## non-crystalline InGaZnO₄, Ga atom (bonded to 5 O; 3.68 Å from the defect) at interstitial H (charge -1; as H on metal; nearest metals In at 1.9 Å, In at 1.9 Å, Ga at 2.8 Å, Ga at 2.8 Å and Zn at 3.2 Å)
HSE06 on r²SCAN geometries results
remark: such values missed their lab check; a learned potential made the glass; usually not the lowest form at this charge; includes a lasting rearrangement of the glass
nuclear quadrupole coupling constant C_Q of ⁷¹Ga: -9.8 MHz